Computed values

1. Mo3WS4Se4, 2D form: HSE06@PBE (remark: doubtful) EA 3.92 eV
2. ZnGeN2 [P21/c], (010) surface, 12.7 Å film: PBEsol EA 4.34 eV
3. (1 1 0)-oriented Sc3InAlN5 surface [No. 107], film thickness 4.5 Å: PBE EA 2.84 eV
4. (11-20)-oriented PbCdTe2 surface [No. 166], film thickness 4.4 Å: PBEsol EA 3.94 eV
5. Zr2S2TeSe, 2D form: PBE EA 4.99 eV
6. HfSSe, 2D form: HSEsol (remark: doubtful) EA 4.85 eV
7. InGa5Te6 [No. 8], 2D form, layer number N = 1: optB88-vdW EA 3.71 eV
8. (0 0 1)-oriented rock-salt KCl surface, film thickness 9.4 Å: LDA EA 1.42 eV [experiment: KCl (Fm-3m): electron affinity 0.4 eV]
9. BN, Ge replacing B (GeB) in a sheet, 1 of 16 replaced: PBEsol (remark: doubtful) EA 4.24 eV
10. (1 0 0)-oriented LiSnSb surface [No. 36], film thickness 8.5 Å: PBEsol EA 3.95 eV
11. CdI2-type MgI2 [No. 164], 2D form, layer number N = 1: rev-vdW-DF2 EA 2.90 eV
12. In2Ga2PAs3 [R3m], (11-20) surface, 4.1 Å film: LDA EA 3.91 eV
13. GaSe, 2D form: PBE EA 4.01 eV
14. (11-20)-oriented AgInTe2 surface [No. 160], film thickness 4.7 Å: PBE EA 3.93 eV
15. galena (PbS), (0 0 1) facet, film thickness 5.9 Å: HSE06@PBE EA 2.61 eV [experiment: PbS (Fm-3m): electron affinity 4.6 eV (300 K)]
16. HgTe, (110) film, about 7 Å thick, with S for the outermost Te: PBE EA 5.21 eV